First-principles data

ωB97M-V/SMD//B3LYP-D4 gives the third transition state in the aqueous cleavage of the Si-Si bond of Si(OH)2-Si on an edge of a ten-atom cage cut from silicon and capped with H, as on a (100) face (a cluster model of silicon) by OH⁻ with N(CH3)4⁺ (3 further explicit waters, etchant at 1 mol/L, its parts already together, associative path; at this point: H transfer) an intrinsic atomic orbital charge on the central Si of 1.57 e and an intrinsic atomic orbital charge on the leaving Si of -0.18 e. ωB97M-V/SMD//B3LYP-D4 predicts that the third transition state in the aqueous cleavage of the Si-Si bond of SiF2-Si on an edge of a ten-atom cage cut from silicon and capped with H, as on a (100) face (a cluster model of silicon) by OH⁻ with N(CH3)4⁺ (3 further explicit waters, etchant at 1 mol/L, its parts already together, associative path; at this point: H transfer) has an intrinsic atomic orbital charge on the central Si of 1.64 e and an intrinsic atomic orbital charge on the leaving Si of -0.26 e.